Calculated properties

alpha-Al2O3 (R-3c), missing O atom next to substitutional C on the O site (VO–CO), charge -1, spin 1/2, about C1 symmetry, nucleus: Al with 4 O at 1.82 to 2.04 Å and 1 C at 1.88 Å, 3.63 Å from the atom with the most spin by r2SCAN on HSE06 geometries (remark: the isotropic part lacks core polarization) → a_iso(²⁷Al) -22.5 MHz, ²⁷Al anisotropic hyperfine constant b (A∥ = a + 2b) 4.09 MHz
wurtzite AlN, missing Al atom next to substitutional O on the N site (VAl–ON), charge 0, spin 1, about Cs symmetry, nucleus: Al with 4 N at 1.88 to 1.89 Å, 1.88 Å from the atom with the most spin, mean of 2 alike by DD-PBE0 on HSE06 geometries (remark: the isotropic part lacks core polarization) → a_iso(²⁷Al) -11.8 MHz, ²⁷Al anisotropic hyperfine constant b (A∥ = a + 2b) 0.81 MHz
4H-SiC, substitutional Al on the Si site (AlSi), 4H polytype, charge 0, spin 1/2, on the hexagonal site of Si, about C1 symmetry, nucleus: Al with 4 C at 1.97 to 2.01 Å, part of the defect, 2.01 Å from the atom with the most spin by HSE06 (remark: the cell is far too small for this state; sensitive to the k-mesh; rough, as it's sensitive to the k-mesh; the isotropic part lacks core polarization) → a_iso(²⁷Al) -20.4 MHz, ²⁷Al anisotropic hyperfine constant b (A∥ = a + 2b) 4.61 MHz